Within r2SCAN meta-GGA, V3NiO8 (Cm, No. 8) is found to have a DOS within ~0.4 eV of E_F of 0.193 states/eV per atom, a near-E_F spin polarization of 97.73 % and a largest on-site spin moment of 1.460 μ_B. NiTi (P-3) (-1% uniaxial strain along [0001]) was studied in GGA-PBEsol, where its DOS within ~0.4 eV of E_F equals 1.198 states/eV per atom, its strain energy equals 0.361 meV per atom and its axial stress under uniaxial loading (tensile positive) equals -1.000 GPa. CoNiPt2 (Pmmm) (Pmmm order with 17% unlike pairs) was studied in WC, where its DOS within ~0.4 eV of E_F equals 1.309 states/eV per atom, its near-E_F spin polarization equals -40.58 % and its largest on-site spin moment equals 1.885 μ_B. Within rev-vdW-DF2, Zr3NbSe8 (P-6m2, No. 187) is found to have a DOS within ~0.4 eV of E_F of 0.570 states/eV per atom. ZrMo3Se2Te6 (P3m1, No. 156) was studied in vdW-DF2, where its DOS within ~0.4 eV of E_F equals 0.300 states/eV per atom. Mn2Ni2Al7 (C2/m, No. 12) was studied in r2SCAN meta-GGA (remark: doubtful: the cells may be in different spin or electronic states, so their differences needn't come from the stated change), where its DOS within ~0.4 eV of E_F equals 0.379 states/eV per atom. Within r2SCAN meta-GGA, Ti6C5S (C2/m, No. 12) is found to have a DOS within ~0.4 eV of E_F of 0.286 states/eV per atom. Within HSE12s, Ba3Sr3Pb2SbGe3 (C2) (+2% biaxial strain in the (010) plane, other dimensions held) is found to have a DOS within ~0.4 eV of E_F of 0.467 states/eV per atom. TiCo2CuAlGa (Amm2) was studied in r2SCAN meta-GGA, where its DOS within ~0.4 eV of E_F equals 0.564 states/eV per atom and its E − E(Pmm2 order, 50% unlike pairs) equals 3.984 meV per atom. Within GGA-PBEsol, CoPt4 (I4/mmm, No. 139) (ferromagnetic (110) planes stacked antiferromagnetically) is found to have a DOS within ~0.4 eV of E_F of 1.591 states/eV per atom, a largest on-site spin moment of 1.516 μ_B and an energy relative to the ferromagnetically initialized state of 221.4 meV per Co atom. Within LAK, TaVN2 (P-3m1, No. 164) is found to have a DOS within ~0.4 eV of E_F of 0.434 states/eV per atom. Ti2Si2O7 (C2/m, No. 12) (+2.25% strain along the [010] axis, no transverse cell relaxation) was studied in MS-B86bl, where its DOS within ~0.4 eV of E_F equals 0.294 states/eV per atom, its near-E_F spin polarization equals 99.82 % and its largest on-site spin moment equals 0.904 μ_B. Within HSE06 hybrid DFT, Ni4AgSe8 (F-43m, No. 216) (+2.4% strain along the [111] axis, no transverse cell relaxation) is found to have a DOS within ~0.4 eV of E_F of 0.425 states/eV per atom, a strain energy of 3.598 meV per atom and an axial stress under uniaxial loading (tensile positive) of 2.350 GPa. VSn2 (Fddd, No. 70) was studied in SCAN+rVV10, where its DOS within ~0.4 eV of E_F equals 0.641 states/eV per atom. Within r2SCAN+rVV10, NbW2MoTe8 (P3m1, No. 156) is found to have a DOS within ~0.4 eV of E_F of 0.300 states/eV per atom, a Voigt–Reuss–Hill shear modulus of 28.51 GPa, a Young's modulus E in the Hill approximation of 68.83 GPa, a c11 of 123.6 GPa, a c12 of 32.41 GPa and a c13 of 12.00 GPa. Zr5PbSe8 (C2/m) was studied in rVV10, where its DOS within ~0.4 eV of E_F equals 0.574 states/eV per atom.